Computed values

When the Ca-Au-Zn compound Ca4AuZn3 (Pmm2) is calculated with r2SCAN, the visible light transmittance of a 10 nm film is 50 %, the hyperbolic window width is 0.00 eV and the interband ε_2 averaged over 800–2500 nm is 29.